Simulation summary

Compound & Space group & System & Method & Remark & Result & lab value \\
\hline
Sr3Al2N4 & Pnna & - & r²SCAN & - & energy above hull 0.0 meV/atom; cohesive energy 4.74 eV/atom; density 4.39 g/cm³ & Sr3Al2N4 (orthorhombic): density 4.38 g/cm³ (single crystal, calculated from lattice parameters) \\
Ba3SeS2 & P-3m1 & - & r2SCAN+rVV10 & - & nearest neighbours (Ba–S) 3.21 Å; nearest neighbours (Ba–Se) 3.28 Å & - \\
CsYHgSe3 & Cmcm & - & HSE & - & electronic permittivity 5.42; refractive index 2.33; birefringence 0.402; reflectance below the gap 0.159; electronic polarisability 26.4 Å³ per formula unit & - \\
CaSc2TiO6 & R3 & at 300 kelvin & r²SCAN & - & lattice thermal conductivity 7.3 W/(m K); isotopically pure lattice thermal conductivity 7.4 W/(m K); lattice thermal conductivity in 100 nm grains 4.7 W/(m K); lattice thermal diffusivity 2.7 mm²/s; isochoric heat capacity 2.68 MJ/(m³ K); heat capacity weighted anharmonic linewidth percent of frequency 2.5 & - \\
SrRh2As2 & I4/mmm & - & r²SCAN & - & mean phonon frequency (Sr) 97 cm-1; mean phonon frequency (Rh) 153 cm-1; mean phonon frequency (As) 169 cm-1 & - \\
Mg3CdS4 & P-43m & - & r²SCAN & - & electronic permittivity 4.13; ionic permittivity 2.72; refractive index 2.03; birefringence 0.000; reflectance below the gap 0.116; electronic polarisability 22.7 Å³ per formula unit & - \\
AgCuCdSiTe4 & I-4 & electrons in the conduction band & HSE06 with spin–orbit coupling & - & Seebeck coefficient at 900 K (doping 1e+18 per cm³) -504 μV/K; Seebeck coefficient at 900 K (doping 1e+19 per cm³) -319 μV/K; Seebeck coefficient at 900 K (doping 1e+20 per cm³) -162 μV/K & - \\
Cs2Ag2TiS4 & P42/mcm & - & r2SCAN+rVV10 & - & energy of formation -1.20 eV per atom & - \\
Ca5Al2Sb6 & Pbam & - & r2SCAN with spin–orbit coupling & The undoped crystal's own electrons and holes change the coefficient by 10 μV/K or more up to 10¹⁹ per cm³ at 600 K and up to 10²⁰ at 900 K, and the second set's often at heavier doping and lower temperature too. Those values hang on the gap, and on giving electrons and holes the same relaxation time. r2SCAN usually makes a gap too narrow. HSE06 gives these bands a gap of 0.55 eV & undoped conductivity over relaxation time (c, 300 K) 0.011 ×10¹⁸ per Ω m s; undoped conductivity over relaxation time (c, 600 K) 0.69 ×10¹⁸ per Ω m s; undoped conductivity over relaxation time (c, 900 K) 3.2 ×10¹⁸ per Ω m s & - \\
NiS2F2 & P-1 & - & r2SCAN+rVV10 & - & energy of formation -1.17 eV per atom & - \\
tr3-CaSi2 & - & free holes & r2SCAN with spin–orbit coupling & The undoped crystal's own electrons and holes change the coefficient by 10 μV/K or more up to 10²⁰ per cm³ at 300 K, up to 10²¹ at 600 K and up to 10²¹ at 900 K, and the second set's often at heavier doping and lower temperature too. Those values, of which some even have their sign reversed, hang on the overlap, and on giving electrons and holes the same relaxation time. r2SCAN can close a real gap & Seebeck coefficient at 900 K (doping 1e+18 per cm³) -61 μV/K; Seebeck coefficient at 900 K (doping 1e+19 per cm³) -61 μV/K; Seebeck coefficient at 900 K (doping 1e+20 per cm³) -58 μV/K; Seebeck coefficient at 900 K (doping 1e+21 per cm³) -1 μV/K & - \\
cubic ScH3 & - & - & HSE06 with spin–orbit coupling & - & undoped carriers of each sign (300 K) 1.5e+21 per cm³; undoped carriers of each sign (600 K) 1.6e+21 per cm³; undoped carriers of each sign (900 K) 1.6e+21 per cm³ & - \\